First-principles data

MoTe$_4$W (P-6m2) by LDA -> mean atomic volume 23.8 Å^3/atom
L12 FePd$_3$ (Pm-3m) by TPSS -> mean atomic volume 14.3 Å^3/atom